DFT results

Within r²SCAN with HSE06 band edges, a tellurium vacancy in orthorhombic GeRhTe (Pbca) (remark: further charges may be stable) is found to have a number of unpaired electrons in the +2 charge state of 0.00 and a number of unpaired electrons in the +1 charge state of 1.
Within r²SCAN+rVV10, the As–Sb exchange defect in monoclinic As$_3$Cd$_2$SbSn$_2$ (C2) (charge: 0) is found to have a total energy change on exchanging the positions of two nearby atoms of -0.04 eV.
A random solid solution of TaSbO$_5$ (C2/c) was studied in DFT-r2SCAN, where its enthalpy of formation equals -2.27 eV atom⁻¹.
A lithium dopant on a zinc site in rhombohedral F$_6$TiZn (R-3) was studied in r²SCAN with HSE06 band edges (remark: further charges may be stable), where its number of unpaired electrons in the 0 charge state equals 1 and its number of unpaired electrons in the -1 charge state equals 0.00.